Calculated properties

formula & space group & case & method & surface energy [J/m²] & observed \\
\hline
Cs2NaScF6(110) & Fm-3m, cubic & 9.1 Å slab & SevenNet-l3i5+D3(BJ) (machine-learned potential) & 0.50 & - \\
CV2(10-10) & P-3m1, trigonal & 7.5 Å slab & PET-OMat-S (machine-learned potential) & 3.15 & - \\
AuAg3 & Pmmn & (001) surface, 10.0 Å film & EAM (force field) & 1.02 & - \\
hcp Ag & P63/mmc & (0001) surface, 7.1 Å film & EAM (force field) & 0.62 & Ag (Fm-3m): mean surface energy 1.14 J/m² (crystal-vapor) \\